divanadium pentoxide in C2/m / r²SCAN+D4 / heat of formation -2.5 eV atom⁻¹; vs expt.: V2O5 (Pmmn): formation enthalpy -2.31 eV/atom (298 K)
Ge9Sb2 in Pmma, (001) facet / r²SCAN / workfunction 4.3 eV
MgNiIn4Al4F30 in P-1 / r²SCAN+rVV10 / heat of formation -3.2 eV atom⁻¹
Pd3AgSn4 in P63/mmc / r²SCAN / modulus of elasticity in shear 26 GPa / E 73 GPa
Ta5Se11 in Cmcm / r²SCAN+rVV10 / average surface energy γ_avg of the Wulff particle 0.45 J/m2 / fractional area of the dominant set of symmetry-equivalent faces on the Wulff polyhedron 36 % / particle flatness (Wulff model) 1.01 / Wulff shape elongation 1.6 / degree of sphericity of the equilibrium crystal habit 0.86 / 5 nm particle formation energy -0.766 eV atom⁻¹
CaDy2Se4 in P2/m / HSE (remark: 4f levels left out) / calculated min. direct gap 1.86 eV
Mg2Nb2C in P-3m1, (0001) surface / r²SCAN / workfunction 4.1 eV
Bi2Mg4O9 in P-3c1, (0001) facet / r²SCAN / ionization potential (semilocal DFT) 6.09 eV / electron affinity (semilocal DFT) 4.24 eV
Ta3V6Hg2B16 in Immm / r²SCAN / heat of formation -0.6 eV atom⁻¹
CsTa4Ni20Cu4Te4 in P4/mmm / r²SCAN+rVV10 / magnetization M 0.0 μB per atom
CuBe3AlO5 in R-3m, (11-20) facet / r²SCAN+U / surface energy σ 1.5 J/m2
BaSr3In2O6Cl2 in P-42_1m / HSE / calculated min. direct gap 3.68 eV / calculated band-gap energy (incl. SOC) 3.68 eV
Zn2BeO3 in Imm2 / r²SCAN / calculated band-gap energy 2.3 eV
Ti2VSn2C2 in P-3m1 / r²SCAN / bulk modulus K 126 GPa
Re5B6 in P6_3/mmc / GGA-PBEsol / volume 10 Å^3/atom
Ag2CdSn3Se2S6 in R-3m / G0W0 with spin-orbit coupling / calculated band-gap energy 1.2 eV